Simulation summary

Task: estimate the PBEsol result for S diffusion along the Σ3(112)[1-10] symmetric tilt GB in fcc Rh (remark: the same calculation in r2SCAN missed its lab check).
Answer: energy of substitutional S relative to the lowest-energy S configuration there 0.52 eV, energy of the S_Rh–V_Rh pair relative to the most stable S state there 1.53 eV and energy of the S interstitial/interstitialcy relative to the lowest-energy S configuration there 0.00 eV

Task: estimate the RPBE result for S diffusion along the coincidence-site-lattice interface between Rh(111) and Ta-terminated WC-structured TaN(0001) (domain-matched at 16:13 surface unit cells, 13.9° twist, TaN carrying strains of 1.5% and 1.5%) (remark: the same calculation in r2SCAN missed its lab check; an idealized interface).
Answer: energy of substitutional S relative to the lowest-energy S configuration there 0.00 eV

Q: What does PBEsol give for interface diffusion of S along the Cu(111)‖3C-SiC(111) coincidence interface (Si-terminated 3C-SiC) (domain-matched at 13:9 surface unit cells, 13.9° twist, SiC carrying strains of -1.4% and -1.4%) (remark: the same calculation in r2SCAN missed its lab check; an idealized interface)?
A: The energy of substitutional S relative to the lowest-energy S configuration there is 0.00 eV, the energy of the S_Cu–V_Cu pair relative to the most stable S state there is 0.86 eV and the energy of the S interstitial/interstitialcy relative to the lowest-energy S configuration there is 1.88 eV.

Q: What does RPBE give for S diffusion along the Σ5 (310)[001] symmetric tilt grain boundary in bcc Mo (remark: the same calculation in r2SCAN missed its lab check)?
A: The energy of substitutional S relative to the lowest-energy S configuration there is 0.55 eV and the energy of the S interstitial/interstitialcy relative to the lowest-energy S configuration there is 0.00 eV.